DFT results

Crystal, Symmetry, Case, Theory, Result
Ba5SrZn6Ga2, P1, intermediate pair configuration, HISS, density of states within about 0.4 eV of the Fermi level 0.677 states/eV per atom
Ca2Au3InGa4, P-4m2, "Al substitutional on In, 1 of 4 replaced", MACE-MPA-0 (machine-learned potential), substitution energy -0.35 eV
HfPtSe2Te2, Cm, -, LDA, calculated band gap 0.00 eV
CrIn2Se4, Imma, "neutral antisite Cr on the In sublattice (6-fold site), supercell of 28 atoms", HLE17, density of states within about 0.4 eV of the Fermi level 0.274 states/eV per atom; spin polarisation near the Fermi level 85.84 %; net spin moment of the cell 18.88 μB; largest spin moment on one atom 3.888 μB